Computed values

At the r²SCAN+rVV10 level, polar orthorhombic (Pca21) ZrO2 with Mg on 3.12% of the cation sites, compensating vacancies on 1.56% of the O sites and uncompensated vacancies on 3.12% of the O sites (stress-free, one quasi-random Zr31MgO61 cell) shows a mean Z* of Mg of 2.35 e, a mean Z* of Zr of 5.24 e and a mean Z* of O of -2.70 e.